compound	symmetry	case	method	remark	result	measured
ZnCaSi	P6₃/mmc	-	optB86b-vdW	-	near-Fermi-level density of states (DOS, window half-width ≈ 0.2 eV) 0.255 states/eV per atom	-
GaCuZrGe	P4/nmm	Li substitutional on Cu, 1-in-8 replacement	PET-OMAD-S (machine-learned potential)	-	energy of substitution -0.1 eV	-
Cu₄Ag₅	P-3m1	neutral vacancy on the Cu sublattice (next to 3 Ag and 9 Cu), 36-atom cell, Cu-rich growth conditions	hybrid DFT (HSE06)	doubtful: it includes the strain energy of another functional's geometry	formation energy E_f 0.8 eV	-
AlFe₇	I4/mmm	Zn substitutional on Al, 1-in-4 replacement	DFT (r2SCAN)	-	near-Fermi-level density of states (DOS, window half-width ≈ 0.4 eV) 0.571 states/eV per atom; near-E_F spin polarization -46.40 %; total magnetic moment per cell 70.67 μB; maximum site-projected spin moment 2.729 μB	-
ordered TiTe₁.₅Se₁.₅	Pm	-	r2SCAN+D3(BJ)	-	atomic volume 24 Å³/atom	-
Cu₃Ca₂Ge	P6₃/mmc	(10-10) surface, t_film = 4.6 Å	DFT (PBEsol)	-	work function Φ 2.8 eV	-
Mn₂LaGeSi	I4mm	(100) surface, t_film = 6.0 Å	DFT (PBEsol)	-	near-Fermi-level density of states (DOS, window half-width ≈ 0.2 eV) 0.836 states/eV per atom; near-E_F spin polarization -17.55 %; maximum site-projected spin moment 2.609 μB	-
Al₃Au₈	R-3c	Pb substitutional on Al (site 3 of 3), 1-in-12 replacement	r2SCAN+SOC	-	near-Fermi-level density of states (DOS, window half-width ≈ 0.4 eV) 0.211 states/eV per atom	-
AuCu	I41/amd	(101) surface, 10.3 Å film	PET-OMAD-S (machine-learned potential)	-	surface formation energy 1.6 J/m2	-
La2Pt3InGe4	P-4m2	neutral Ge vacancy (site 1 of 3), 30-atom cell, from the pure elements	DFT (PBEsol)	-	formation energy E_f 1.8 eV	-
PtTi₃O	I4/mcm	-	DFT-LDA	-	near-Fermi-level density of states (DOS, window half-width ≈ 0.4 eV) 0.976 states/eV per atom	-
ordered ZrRhSb₀.₅As₀.₅	P-4m2	-	hybrid DFT (HSE06)	-	atomic volume 19 Å³/atom	-
Ga₂InAsSb₂	Cm	(010) surface, t_film = 4.3 Å	GAM	-	ionization energy 4.8 eV	-
BiScBa₂O₆	Fm-3m	neutral vacancy on the O sublattice, 30-atom supercell	DSH	-	theoretical width of the largest electronic gap close to E_F 3.744 eV; theoretical energy gap between occupied and unoccupied states 3.744 eV	-
RbLiBr2	Immm	-	hybrid DFT (HSE06)	-	theoretical bandgap 5.3 eV	-
TiCr6P4	P-6m2	-	DFT (r2SCAN)	-	heat of formation -0.4 eV per atom	-
Ga2Al3O8	C2/m	-	r2SCAN+D4	-	near-Fermi-level density of states (DOS, window half-width ≈ 0.4 eV) 0.384 states/eV per atom	-
In₂ZnAg₄	C2/m	(100) surface, t_film = 17.4 Å	DFT (PBEsol)	-	surface formation energy 0.8 J/m2	-
AlTaY	P4/nmm	(100) surface, t_film = 8.1 Å	DFT (r2SCAN)	-	surface formation energy 1.7 J/m2	-
SnCu₂P₂	P-3m1	(10-11) surface, t_film = 8.8 Å	HISS	doubtful: it includes the strain energy of another functional's geometry	surface formation energy 0.5 J/m2	-
Co2Pt2Ni3	C2/m	-	DFT (PBEsol)	-	atomic volume 12 Å³/atom	-
AlMoNbTi	P4mm	Hg substitutional on Al, 1-in-8 replacement	DFT (r2SCAN)	-	lattice parameter a 3.276 Å; cell parameter along the c axis 6.170 Å; ⟨d_NN⟩ (dopant site, 14-fold coordination) 3.016 Å; atomic volume change ΔΩ/Ω_0 0.910 %	-
LISe	R-3m	-	DFT (r2SCAN)	-	theoretical bandgap 1.3 eV	LiInSe2 (Pna21): band gap 2.86 eV
LaPdNiGe2	P4/nmm	-	DFT (r2SCAN)	-	near-Fermi-level density of states (DOS, window half-width ≈ 0.2 eV) 0.562 states/eV per atom	-
Li3UO4	I4/mmm	(100) surface, 8.9 Å film	DFT (PBEsol)	doubtful	work function Φ 2.1 eV	-
Ge₆Si₅C	Pm	neutral Si-on-Ge antisite (site 5 of 6), vs. pure elements, 72 atoms/cell	hybrid DFT (HSE06)	doubtful: it includes the strain energy of another functional's geometry	formation energy E_f -0.1 eV	-
WNbTe₄	P-3m1	neutral vacancy on the Te sublattice (site 4 of 4), vs. pure elements, 48 atoms/cell	rVV10	-	formation energy E_f 1.7 eV	-
Sn₄Ga₃MgSr₂	C222	-	DFT-LDA	-	near-Fermi-level density of states (DOS, window half-width ≈ 0.4 eV) 0.405 states/eV per atom	-
Au13Cu2	P-1	-	r2SCAN+SOC	doubtful	near-Fermi-level density of states (DOS, window half-width ≈ 0.4 eV) 0.261 states/eV per atom	-
Ga₃Fe₇	C2/m	-	BEEF-vdW	-	net spin moment 1.6 μB/atom	-
Ni₃Ag₂CuO₆	C2/m	-	CHGNet 0.3.0 (machine-learned potential)	-	atomic volume 12 Å³/atom	-
Cu2SnTe3	Cm	Cd substituting for Cu, 1 in 10	BEEF-vdW	doubtful: it includes the strain energy of another functional's geometry	energy of substitution -0.2 eV	-